First-principles data

According to ωB97X-D3(BJ), gaseous Co(CO)2(NO)(py) (name: dicarbonyl(nitrosyl)(pyridine)cobalt) has a zero-point energy of 3.124 eV.